CrTe5 (space group Cmcm)
functional: HSE06
remark: doubtful: it includes the strain energy of another functional's geometry
formation energy from the elements: -0.02 eV per atom

HgCa2O3 (space group No. 164)
functional: mBEEF
formation energy from the elements: -2.20 eV per atom

ZrKRbCl6 (space group No. 82)
functional: HSE06
formation energy from the elements: -2.12 eV per atom

PbNi2V (space group No. 11)
functional: GGA-PBEsol
formation energy from the elements: 0.10 eV per atom

Sn2Mg4STe5 (space group No. 156)
functional: HSE06
remark: doubtful: it includes the strain energy of another functional's geometry
formation energy from the elements: -0.74 eV per atom

In4GeBi2Te (space group No. 121)
functional: LAK
remark: doubtful: it includes the strain energy of another functional's geometry
formation energy from the elements: -0.20 eV per atom

AlAgClBr3 (space group No. 1)
functional: r²SCAN
formation energy from the elements: -1.22 eV per atom

HfS (space group No. 194)
functional: MS-PBEl
formation energy from the elements: -1.36 eV per atom

GaSbSe2Te (space group P3m1)
functional: HSE06+D3(BJ)
formation energy from the elements: -0.34 eV per atom

Bi3Ag4SbO4S4 (space group No. 107)
functional: r²SCAN
formation energy from the elements: -0.70 eV per atom

CuMg2Sr (space group No. 63)
functional: r²SCAN
formation energy from the elements: -0.09 eV per atom

Cs2ScAgF6 (space group Fm-3m)
functional: r2SCAN+rVV10
remark: doubtful: it includes the strain energy of another functional's geometry
formation energy from the elements: -3.26 eV per atom